Computed values

According to PET-OMat-S (machine-learned potential), HfWTi2O8 [C222] has a V/N of 12.9 Å³ per atom.